At the G0W0 with the Bethe-Salpeter equation (from r²SCAN) level, thallium(I) arsenate (Tl3AsO4) (No. 173) shows a G0W0-BSE energy of the first direct exciton of 4.10 eV and a computed exciton binding energy Eb accounted for in the optical band gap of 0.33 eV.
At the Boltzmann equation in r²SCAN+U+rVV10 level, TiCl2F (No. 71) (remark: without scattering by spins) shows a lowest directional κL at 300 K (r2SCAN+U, phonon BTE) of 1.07 W/(m·K), a κ_lat anisotropy ratio (max/min) at 300 K from BTE calculations using r2SCAN with a Hubbard U correction of 11.30, a Tr(κph)/3 at 300 K from the phonon Boltzmann equation at the r2SCAN+U level of 7.98 W/(m·K) and an average κ_lat (r2SCAN+U+vdW, 300 K, grain size 20 nm) of 4.46 W/(m·K).
At the r²SCAN+rVV10 level, NaGeSbTe3 (P3m1) shows a maximum directional lattice thermal conductivity at 300 K from the Boltzmann transport equation with r2SCAN of 1.10 W/(m·K).
At the HSE06 with spin-orbit coupling level, alpha-cristobalite germanium dioxide shows a HSE06 direct–fundamental gap difference including SOC of 0.00 eV and a HSE06 energy gap without minus with spin-orbit interaction of 0.00 eV.
According to GGA-PBEsol, a La4GeTe3(010) slab (No. 65) has a surface energy per unit area of 0.6 J m⁻².
At the r²SCAN, harmonic level, CaAl2Si2-type BaMg2As2 (No. 164) shows a lowest optical phonon frequency ω_opt(Γ) in r2SCAN (< 0 if imaginary) of 91 cm^-1, a highest zone-centre mode frequency from r²SCAN, neglecting LO–TO splitting of 275 cm^-1, an ω_min at cell-doubling q-points (r2SCAN, negative if imaginary) of 55 cm^-1, a largest imaginary phonon frequency (r2SCAN, given as negative, 0 if none) of 0 cm^-1, a max. phonon freq. (r2SCAN) of 304 cm^-1 and an avg. phonon freq. (DFT, r2SCAN) of 165 cm^-1.
According to r²SCAN+rVV10, AuAlTe2 (No. 122) has a magnetic moment of 0.0 μB/atom.
At the DD-r²SCANH with spin-orbit coupling level, Hf3O3N2 (No. 63) shows a difference between the lowest direct and fundamental band gaps (E_dir − Eg) in DD-r2SCANH of 0.16 eV.
According to HSE06+D3, ilmenite-type sodium niobate (No. 148) has a computed energy band gap of 5.8 eV. Measurements on NaNbO3 (Pbcm) find a band gap of 3.4 eV (photoconductivity).
According to r²SCAN, Ca4Au5Ge3 (Pm) has an energy width of the hyperbolic regime of 0.00 eV, a CIELAB chroma C*ab of 2, a L* value of 74, an a* of 0.00, a b* of -2 and a lowest of the three principal plasma energies of 2.17 eV.
At the r²SCAN level, Sr6CdHf(BO3)6 (No. 148) shows a theoretical density of 4.83 g/cc, a ΔE vs. competing phases of -2 meV/atom and a crystal binding energy relative to isolated atoms of 6.33 eV per atom.
At the r²SCAN+rVV10 level, Y2Ir2Sn (No. 127) shows a theoretical density of 10.69 g/cc, a ΔE vs. competing phases of 152 meV/atom, a crystal binding energy relative to isolated atoms of 6.22 eV per atom and a DOS at EF of 0.59 per eV per atom.
According to r²SCAN+rVV10, Cd3Se2S (Cc) has a theoretical density of 5.36 g/cc, a ΔE vs. competing phases of 3 meV/atom and a crystal binding energy relative to isolated atoms of 2.82 eV per atom.
According to r²SCAN, MoGeSi (No. 129) has a bulk resistivity at room temperature of 15 μΩ-cm.
According to r²SCAN, quasi-harmonic to first order, InTi3N2 (No. 194) has a direction-averaged linear expansion coefficient αL(300 K) computed with the r2SCAN functional of 8.41 10⁻⁶/K, a r²SCAN mean coefficient of linear thermal expansion (CLTE) between 300 and 1000 K of 9.7 10⁻⁶/K, a r2SCAN-calculated mean Grüneisen constant at 300 K of 1.64 and a constant-volume thermal pressure coefficient at 300 K from the r2SCAN functional of 4.36 MPa/K.
At the r²SCAN with the coupling to phonons level, Cu8Ga (No. 139) shows a Sommerfeld constant γ from r2SCAN of 7.33 mJ/(mol K²).